Simulation summary

HCHO adsorbed on Si-terminated ZrSi2(021) (axes c < a < b) by RPBE//rev-vdW-DF2 (remark: the same calculation in rev-vdW-DF2 missed its lab check on binding energies) → harmonic Gibbs free energy of adsorption at 10 Pa and 200 °C 0.05 eV, harmonic Gibbs free energy of adsorption at 10 Pa and 300 °C 0.31 eV, harmonic Gibbs free energy of adsorption at 10 Pa and 400 °C 0.56 eV
amorphous HfO2 with 6.7 OH/nm², reaction [C6H6N]* + Hf(OtBu)4 → OtBu* + [C6H6N]Hf(OtBu)3 (Hf(OtBu)4 = tetrakis(tert-butoxo)hafnium) at a full inhibitor layer of aniline (bound by aniline + OH* → C6H6N* + H2O; 4.2 per nm²), less one molecule per cell,, supercell area 1.19 nm², p_gas = 10 Pa by transition-state theory on rev-vdW-DF2//r2SCAN+rVV10 (remark: not checked against measurements; an unconfirmed saddle; crowded by its periodic images; one patch of a glass that a learned potential made; with estimated vibrations) → log10 of the site-normalized net reaction rate in s⁻¹ at 150 °C, with competing channels neglected -20.6, log10 of the site-normalized net reaction rate in s⁻¹ at 250 °C, with competing channels neglected -17.8, log10 of the site-normalized net reaction rate in s⁻¹ at 350 °C, with competing channels neglected -16.0
amorphous Ta2O5 with 4.7 OH/nm², tricarbonyl(trimethylenemethane)ruthenium adsorbed on a full inhibitor layer of aniline (bound by aniline + OH* → C6H6N* + H2O; 3.9 per nm²), surface cell area 1.27 nm² by transition-state theory on r2SCAN+rVV10 (remark: not checked against measurements; one patch of a glass that a learned potential made; the slab has a lower form; with estimated vibrations) → log10 of the rate coefficient for molecular desorption in s⁻¹ at 150 °C 12.1
amorphous In-Ga-Zn-O (In:Ga:Zn = 2:1:2), O atom (of a hydroxyl; neighbours Zn at 2.08 Å (which has 5 O), In at 2.29 Å (4 O); H at 0.967 Å; 0.97 Å from the defect) at interstitial H (charge -1; as a hydroxyl; nearest metals Zn at 2.5 Å, In at 2.7 Å, Ga at 2.7 Å, Ga at 2.9 Å and Ga at 3.0 Å) by HSE06 on r2SCAN geometries (remark: such values missed their lab check; a learned potential made the glass; it may ionize in a larger cell; metals trap two of the electrons, and in HSE06 such forms are almost never as stable as charge +1; includes a lasting rearrangement of the glass) → ¹⁷O quadrupole coupling C_Q (eQV_zz/h) -6.87 MHz, quadrupole asymmetry parameter η 0.30
Si, Ge at a substitutional site paired with C in an interstitial position (Ge_Si–C_i), charge -1, Cs symmetry, local vibrational mode: the highest of 2 by r²SCAN → fractional contribution of the defect's carbon atom to the kinetic energy of the mode 0.82, squared amplitude of the normalized mass-weighted eigenvector on a Si atom 1.79 Å from the defect C 0.09, squared amplitude of the normalized mass-weighted eigenvector on a Si atom 1.80 Å from the defect C 0.05, squared amplitude of the normalized mass-weighted eigenvector on a Si atom 1.76 Å from the defect C 0.04, angle of the mode eigenvector to a ⟨111⟩ axis at the defect's carbon atom 14 °
amorphous SiCN:H with a hydrogen content of 39 at.% (simulation cell Si36N22C28H54), reaction Si-H + H2S → Si-SH + H2 of one molecule with one Si-H bond, on average for 3 bonds taken as representative by r2SCAN on r2SCAN+rVV10 geometries (remark: barely checked against measurements; the glass is a bond-switching model; probably about 0.2 eV too low, to judge by coupled cluster on molecules) → TS energy (relative to the isolated molecule and bare glass) 2.11 eV, activation barrier ΔE‡ referenced to the molecule's most stable precursor state at the bond 2.21 eV
the gas-phase reaction LaCp2(nPr) → LaCp2 + nPr by PBE0-D3(BJ) (remark: not checked against measurements) → bond dissociation enthalpy at 298 K 247.6 kJ mol⁻¹, reaction entropy at 298 K and 1 bar 171 J/(mol K)
(0001) Al0.25Ga0.75N capped with Al2O3, Al atom (bonded to 4 O at 1.74 to 1.86 Å; 2.3 Å from the defect's centre; 4.1 Å into the amorphous Al2O3 from the interface at the N face (000-1) of Al0.25Ga0.75N) at an O vacancy (charge 0; 3.2 Å into the amorphous Al2O3 from the interface at the N face (000-1) of Al0.25Ga0.75N) in a stack by HSE06 ΔSCF (remark: atoms' shifts narrowly missed their lab check; one small model of the interface; the glass has partly ordered; the frozen core made Al's shifts 12% off in test molecules; includes this model's interface dipole) → ΔEB(Al 2p) with respect to the mean EB inside the Al0.25Ga0.75N without the defect 1.06 eV
amorphous phase of InGaZnO4 (3 K/ps quench), Ga atom (bonded to 4 O; to 5 O without the defect; 2.53 Å from the defect) at an O vacancy (charge +2; the missing O was bonded to 1 In, 2 Ga and 1 Zn; nearest metals In at 2.2 Å, Zn at 2.4 Å, Ga at 2.5 Å, Ga at 2.8 Å and In at 3.1 Å) by LAK on r2SCAN geometries (remark: such values missed their lab check; a learned potential made the glass) → ⁷¹Ga quadrupolar coupling constant C_Q 17.8 MHz
Pt adatom on the Pt termination of I4/mmm-Pt2Si(101), most stable termination, unreconstructed by r²SCAN (remark: not checked against measurements; this ideal face wouldn't be stable in equilibrium) → Vineyard pre-exponential factor of the jump rate across [010] 2.2 THz, magnitude of the imaginary mode frequency at the saddle point for the hop across [010] 1.5 THz
isolated neutral Ne–Hf diatomic system, for the lowest-energy unrestricted determinant found by scalar-relativistic r2SCAN → net number of unpaired electrons at 0.6 Å 0.00, net number of unpaired electrons at 0.7 Å 2, net number of unpaired electrons at 0.8 Å 2, net number of unpaired electrons at 1.8 Å 2, net number of unpaired electrons at 2 Å 2, net number of unpaired electrons at 2.2 Å 2
L21 Pd2ScAl, (111) surface orientation, [10-1] transport direction, no grain boundaries, purely diffuse surface scattering by r2SCAN + a Boltzmann size-effect model (remark: not checked against measurements; its bulk resistivity comes from a calculation that missed its lab check; the lattice has imaginary phonons at 295 K in one or more functionals) → ρ(295 K) of a square wire, w = h = 5 nm 44.7 μΩ-cm, ρ(295 K) of a square wire, w = h = 10 nm 32.4 μΩ-cm, ρ(295 K) of a square wire, w = h = 20 nm 26.4 μΩ-cm
cubic CoSi2 [Fm-3m, #225], vacancy-assisted Ag migration, substituting for Co, as a complex with a vacant Co site by r²SCAN (remark: this method missed its lab check; an upper bound) → diffusion activation energy at constant vacancy concentration 2.29 eV
amorphous In-Ga-Zn-O (In:Ga:Zn = 3:1:1), In atom (with a share of the trapped electrons; neighbours O at 2.21, 2.27, 2.40 and 2.50 Å; nearest metal Zn at 2.63 Å; 2.54 Å from the defect) at interstitial H (charge -1; as a hydroxyl; nearest metals In at 2.5 Å, Zn at 2.7 Å, In at 2.7 Å, In at 2.8 Å and Zn at 3.1 Å) by r²SCAN (remark: such values missed their lab check, which had only other elements; a learned potential made the glass; it may ionize in a larger cell; metals trap two of the electrons, and in HSE06 such forms are almost never as stable as charge +1) → ¹¹⁵In nuclear quadrupole coupling constant (C_Q) -333 MHz, quadrupole asymmetry parameter η 0.52
near-interface V_O, amorphous HfO2 on 1L MoS2, depth 5.2 Å in a-HfO2 from interface 1, 4-fold Hf-coordinated site, EF = EV(1L-MoS2), O2 molecule as reference by HISS (remark: one site in one model; not checked against measurements) → E^f (q = +1) 3.62 eV, E^f (q = 0) 6.41 eV
quartz (SiO2) [P3221, #154], Mg replacing Si paired with K in an interstitial position (Mg_Si–K_i), charge -1, atom: K with 9 O at 2.40 to 3.01 Å, 1 Mg at 2.80 Å and 2 Si at 3.04 to 3.08 Å, part of the defect by PBEsol ΔSCF on r2SCAN geometries (remark: such values missed their lab check, which had only other elements) → K 2p core-level binding energy shift relative to interstitial K in charge state +1 -2.27 eV
a-InGaO (In:Ga = 1:2), O atom (neighbours Ga at 1.84 Å (which has 5 O), Ga at 1.90 Å (4 O), In at 2.23 Å (3 O); 3.61 Å from the defect) at an O vacancy holding one H (charge 0; as H on metal; the missing O was bonded to 1 In and 3 Ga; nearest metals Ga at 2.1 Å, In at 2.1 Å, Ga at 2.3 Å, Ga at 2.4 Å and Ga at 3.3 Å) by HSE06 on r2SCAN geometries (remark: a learned potential made the glass; this form is never the stable one in HSE06) → integrated s spin density within the atom's PAW sphere 0.008 electrons, spin-up minus spin-down p occupancy of the atom's PAW sphere 0.041 electrons
fluorite CaF2, O replacing F paired with H in an interstitial position (O_F–H_i), charge 0, atom: O with 1 H at 0.97 Å, 4 Ca at 2.40 Å and 6 F at 2.69 to 2.82 Å, part of the defect by HSE06 ΔSCF on r2SCAN geometries (remark: such values missed their lab check) → O 1s binding energy minus that of oxygen substituting for fluorine in charge state -1 4.10 eV
the reactant complex of the gas-phase ligand exchange MoO2Br2 + AlCl3 → MoO2BrCl + AlBrCl2, singlet by r2SCAN-D4//ωB97X-D3(BJ) (remark: not checked against measurements) → enthalpy relative to the separated reactants at 298 K -94.4 kJ mol⁻¹
MgO [Fm-3m], interstitial P, in the growth that favours it most, with chemical potentials relative to the elements of 0 eV for P by r2SCAN with HSE06 band edges (remark: a lower state may be missing; an unsure finite-size correction; not checked against measurements) → defect formation energy ΔHD,q (q = +5, EF = EV) -3.24 eV, defect formation energy ΔHD,q (q = +4, EF = EV) -1.23 eV, defect formation energy ΔHD,q (q = +3, EF = EV) -0.81 eV, ΔHf (EF = E_VBM + Eg/2) 9.00 eV
acac* + HCOOH* → Hacac* + HCOO* on Ir(111), Hacac: acetylacetone (enol), acac: acetylacetonate by optB88-vdW//rev-vdW-DF2 (remark: not checked against measurements) → reaction energy relative to isolated adsorbed species, without coadsorbate interactions -0.51 eV
H/GaN(0001), with the reaction site excluded from the H coverage, reaction NH3(g) + C2H5* → NH2* + C2H6(g) (exchange with a surface group; the molecule's H atom bonds to the surface group's C atom, and the rest of the molecule stays on the surface) at a surface Ga atom, θ(H) = 3/4, H adsorbed on a neighbouring Ga atom, in-plane cell area 1.05 nm² by HSE06-D3(BJ)//r2SCAN+rVV10 (remark: not checked against measurements) → energy of adsorption before reaction, with negative values for bound states -1.93 eV, E(separated products) − E(separated reactants) -0.58 eV, energy change from separated reactants to products still adsorbed on the surface -1.09 eV, energy of desorption of the gaseous product 0.51 eV
bare W(110), reaction MoF6 → MoF5* + F* at a full inhibitor layer of butanethiol (bound by BuSH → C4H9* + S* + ½ H2; 2.7 per nm²), 1.48 nm² cell by r2SCAN+rVV10 (remark: an unconfirmed saddle; its electronic state is in doubt; the inhibitors move aside, over an unknown barrier) → qB(reacting Mo, TS) from Bader charge analysis 2.62 e, qB(reacting F, TS) from Bader charge analysis -0.69 e
splitting of chemisorbed CH2CCH into adsorbed CHCCH and a hydrogen adatom on Al-terminated RuAl(100) by RPBE//rev-vdW-DF2 (remark: not checked against measurements) → reaction energy relative to isolated adsorbed species, without coadsorbate interactions 0.39 eV
clean AlN(10-10) slab, Cl atom (bonded to Mo) of intact adsorbed MoO2Cl2, at a coverage of 1.08/nm² by HSE06 ΔSCF on r2SCAN+rVV10 geometries (remark: its lab check passed, but had no case like this; partly dissociated, with a bond stretched by over 18%; at best metastable, as a reacted form is lower; less sure, as electrons probably drifted into a level that the hole pulls down) → Cl 2p3/2 XPS peak position on a binding-energy scale zeroed at the adsorbate-free surface's vacuum level and calibrated with one measured line 204.20 eV
La-doped wurtzite Al0.75Sc0.25N with La on 8.33% of cation sites, (0001)-oriented film at 0% biaxial strain, single Al32Sc12La4N48 special quasirandom structure by r2SCAN+rVV10 (remark: not checked against measurements) → basal-plane static dielectric constant at fixed strain 10.83, clamped static relative permittivity along the c axis 14.72
reaction AlCpCl2* → AlCpCl* + Cl* on Al/Sc-terminated Al3Sc(111) by optB88-vdW//rev-vdW-DF2 (remark: the same calculation in rev-vdW-DF2 missed its lab check) → reaction barrier measured from the adsorbed reactant 0.13 eV, apparent activation barrier, referenced to the gas-phase reactant -1.91 eV
N2 molecule at an interstitial site in amorphous InGaZnO with an In:Ga:Zn ratio of 2:1:3, EF = EC, N2 gas reference, site bordering a void, molecular N2 for q = 0, one N without metal bonds, the other with N–Zn bond length 2.20 Å by DD-PBE0 (remark: a learned potential made the glass; not checked against measurements; without dispersion; one site in one model) → defect formation energy E^f[X^q] for q = 0 1.77 eV
amorphous In-Ga-Zn-O (In:Ga:Zn = 3:2:1), Ga atom (neighbours O at 1.81, 1.85, 1.90 and 1.90 Å; nearest metal In at 2.95 Å; 3.76 Å from the defect) at an O vacancy (charge +2; the missing O was bonded to 2 In and 2 Ga; nearest metals In at 2.2 Å, Ga at 2.2 Å, Ga at 2.3 Å, In at 2.4 Å and In at 3.0 Å) by r²SCAN (remark: not checked against measurements; a learned potential made the glass; includes a lasting rearrangement of the glass; without the cell's charged background, about 0.2 eV higher per unit of positive charge; with the core hole its sign may differ) → initial-state contribution to the Ga 1s binding energy shift from the average over Ga atoms in the defect-free film 0.79 eV, initial-state Ga 1s core-level shift (CLS) from the same atom's binding energy in the pristine structure 0.49 eV
B-doped wurtzite AlN with B on 8.33% of cation sites, Al44B4N48 SQS (one configuration), (0001) film strained biaxially by -1%, homogeneous +P to -P or reverse switching through the layered hexagonal structure by r2SCAN+rVV10 (remark: this method missed its lab check; real films switch at far lower fields) → Ec,int from the path's maximum slope, forward direction 40.8 MV/cm, intrinsic coercive field from the maximum slope of the switching path, backward 40.9 MV/cm
hexagonal CaNi4B [P6/mmm, #191], r2SCAN lattice parameters and atomic positions by r²SCAN → Sharvin conductance per unit area through the (0001) plane 0.390 ×10¹⁵ S/m², Sharvin conductance per unit area through the (10-10) plane 0.425 ×10¹⁵ S/m², Sharvin conductance per unit area through the (11-20) plane 0.421 ×10¹⁵ S/m², Sharvin conductance per unit area through the (10-11) plane 0.450 ×10¹⁵ S/m²
gas-phase elimination of the NH2⁻ anion from Ni(NH2)2⁻ to leave Ni(NH2) by ωB97M-V//ωB97X-D3(BJ) (remark: not checked against measurements; a structure keeps a stray imaginary mode) → dissociation energy at 0 K 3.85 eV